{"formula": "alpha-lithium gallate", "case": "uniaxially strained by -1% along [0001]", "xc": "PET-OMat-S (machine-learned potential)", "lowest optical phonon frequency at Γ (imaginary shown as negative) [1/cm]": 189.9}
{"formula": "Nb2Ta2HfN5", "sg": "I4mm, no. 107", "case": "+1.5% (001) biaxial strain", "xc": "SevenNet-0 (machine-learned potential)", "strain energy per atom [meV per atom]": 7.221, "⟨σ_∥⟩ (tension positive) [GPa]": 6.495}
{"formula": "Ti2RbCP", "sg": "P4mm, no. 99", "xc": "GGA-PBEsol", "volume [Å^3/atom]": 22.6}
{"formula": "hexagonal cadmium sulfide", "case": "+1.2% (11-20) biaxial strain", "measured": "unstrained CdS (hexagonal, P63mc): electron mass 0.21 m_e", "xc": "GGA-PBEsol", "electron band mass [m0]": 0.12}
{"formula": "TiAsCl", "sg": "P3m1, no. 156", "case": "+3% (0001) biaxial strain", "xc": "optB88-vdW", "calculated smallest direct gap [eV]": 1.028}
{"formula": "PbTiO3", "sg": "Amm2", "case": "on the lattice of BaTiO3", "xc": "GGA-PBEsol", "orientationally averaged effective hole mass (harmonic average) [m0]": 0.494}
{"formula": "AuTh", "sg": "Cmcm, no. 63", "case": "-1.5% (001) biaxial strain", "xc": "r²SCAN", "volume [Å^3/atom]": 25.8}
{"formula": "BiKO2", "sg": "R-3m, no. 166", "xc": "GGA-PBE", "θ_D^el [K]": 303.2}
{"formula": "Ni6CoMn", "sg": "C2/m, no. 12", "xc": "MEAM (force field)", "remark": "without LO-TO splitting", "highest-frequency Γ mode without LO–TO splitting [1/cm]": 309}
{"formula": "FePd", "sg": "R-3m, no. 166", "xc": "EAM (force field)", "c44 [GPa]": 46.04, "Poisson's ratio ν_H in the Hill approximation": 0.361, "polycrystalline longitudinal elastic wave velocity v_l [km/s]": 4.888, "S-wave velocity of the polycrystalline material [km/s]": 2.282, "θ_D^el [K]": 323.1}
{"formula": "rock-salt hafnium nitride", "measured": "formation enthalpy -88.2 kcal/mol (B1, 298 K)", "xc": "GGA-PBE", "ΔE_f [eV/atom]": -1.93}
{"formula": "In4PAs2Sb", "sg": "Pm, no. 6", "case": "[010] axis strained by -3%, remaining dimensions unchanged", "xc": "MACE-MPA-0 (machine-learned potential)", "strain energy per atom [meV per atom]": 7.305, "uniaxial stress σ (positive in tension) [GPa]": -2.622}
{"formula": "ScBN2", "sg": "P-6m2, no. 187", "xc": "rev-vdW-DF2", "electronic DOS in a window of about ±0.2 eV centered on the Fermi energy [states/eV per atom]": 0.428, "mean magnitude of the group velocity on the Fermi surface [10⁵ m/s]": 1.840}
{"formula": "TaWGe2Si2", "sg": "Cm", "xc": "GGA-PBE", "volume [Å^3/atom]": 15.2}
{"formula": "α-cesium lead bromide", "xc": "PET-OMAD-S (machine-learned potential)", "energy relative to the Pnma phase [meV per atom]": 24.07}
{"formula": "TiNbN2", "sg": "P-6m2, no. 187", "xc": "GGA-PBEsol", "density ρ [g/cc]": 7.090, "average nearest-neighbor distance ⟨d_NN⟩ [angstrom]": 2.143, "lattice parameter along the a axis [angstrom]": 2.936, "lattice parameter c [angstrom]": 5.296, "⟨d⟩ from the Nb site to its 6 NNs [angstrom]": 2.166}